Simulation summary

## Ca3LaB24 [Cmmm]
r2SCAN meta-GGA results
states at the Fermi level: 0.053 per eV per atom

## LaHfSn3 [P63/mmc]
r2SCAN meta-GGA results
states at the Fermi level: 0.25 per eV per atom